Simulation summary

α-cristobalite SiO2(101) with 2.4 OSiMe3 and 2.4 OH per nm², Ti atom (bonded to 4 F, and to O of the surface) of intact adsorbed TiF4, coverage 0.61 per nm² by r2SCAN+rVV10 (remark: one of several forms of this termination) -> shortest Ti–F bond length 1.76 angstrom, maximum Ti–F bond length 1.79 angstrom, Ti–O bond length to the surface 2.25 angstrom, perpendicular height above the outermost heavy atom of the adsorbate-free substrate -1.5 angstrom